- CsCdI₃ (cesium cadmium triiodide) [No. 221]: r2SCAN ρ 4.86 g cm⁻³, decomposition energy (negative if stable) 49 meV per atom, cohesive energy of the solid 2.23 eV per atom